r2SCAN predicts that Ir_i in amorphous TiB₂ (initially placed in the largest voids and relaxed, averaged over sites) (remark: this method missed its lab check; a learned potential made the glass; the glass settled further at some sites; an estimate, as the glass settled further at some sites; some hops end in hardly any well; single hops understate the barrier to diffusion) has a saddle-point energy of the lowest-barrier hop relative to bulk Ir of 1.03 eV.
PBEsol on r²SCAN geometries predicts that Si_i in amorphous TaN (initially placed in the largest voids and relaxed, averaged over sites) (remark: the same calculation in r2SCAN missed its lab check; a learned potential made the glass; the glass settled further at some sites; a lower path may be missing; an estimate, as the glass settled further at some sites; single hops understate the barrier to diffusion) has a saddle-point energy of the lowest-barrier hop relative to bulk Si of 1.95 eV.
PBEsol on r²SCAN geometries predicts that Pt_i in amorphous MoN (initially placed in the largest voids and relaxed, averaged over sites) (remark: the same calculation in r2SCAN missed its lab check; a learned potential made the glass; an estimate, as the glass settled further at some sites; other atoms move most in some hops; single hops understate the barrier to diffusion) has a saddle-point energy of the lowest-barrier hop relative to bulk Pt of 1.95 eV.
r2SCAN gives Sb_i in amorphous MoN (initially placed in the largest voids and relaxed, averaged over sites) (remark: this method missed its lab check; a learned potential made the glass; some hops end in hardly any well; an estimate, as the glass settled further at some sites; single hops understate the barrier to diffusion) a saddle-point energy of the lowest-barrier hop relative to bulk Sb of 4.29 eV.
RPBE on r²SCAN geometries predicts that Pt_i in amorphous Ru₇₂B₂₈ (initially placed in the largest voids and relaxed, averaged over sites) (remark: not checked against measurements; a learned potential made the glass; other atoms move most in some hops) has a saddle-point energy of the lowest-barrier hop relative to bulk Pt of 2.47 eV.
PBEsol on r²SCAN geometries predicts that Ga_i in amorphous TaC (initially placed in the largest voids and relaxed, averaged over sites) (remark: the same calculation in r2SCAN missed its lab check; a learned potential made the glass; the glass settled further at some sites; an estimate, as the glass settled further at some sites; a lower path may be missing; other atoms move most in some hops; single hops understate the barrier to diffusion) has a saddle-point energy of the lowest-barrier hop relative to bulk Ga of 1.93 eV.
RPBE on r²SCAN geometries predicts that Hf_i in amorphous Cu₅₀Ta₅₀ (initially placed in the largest voids and relaxed, averaged over sites) (remark: not checked against measurements; a learned potential made the glass; some hops end in hardly any well) has a saddle-point energy of the lowest-barrier hop relative to bulk Hf of 1.69 eV.